{"formula": "CsNa5Se3", "sg": "Cmcm", "xc": "r²SCAN+rVV10", "m_h* (∥ b) [m_e]": 0.95, "hole eff. mass (a direction) [m_e]": 5.1, "hole eff. mass (c direction) [m_e]": 16}
{"formula": "GaPSe2S2", "sg": "C2", "xc": "r²SCAN+rVV10", "m_h* (11° from c*) [m_e]": 0.70, "m_h* (∥ b) [m_e]": 0.79, "m_h* (11° from a) [m_e]": 0.89}
{"formula": "Y2MgNiO6", "sg": "R-3", "xc": "r²SCAN+U", "ab-plane hole mass [m_e]": 2.8, "hole eff. mass (c direction) [m_e]": 0.77}
{"formula": "InSrP", "sg": "P3m1", "xc": "r²SCAN+rVV10", "ab-plane hole mass [m_e]": 0.72, "hole eff. mass (c direction) [m_e]": 0.11}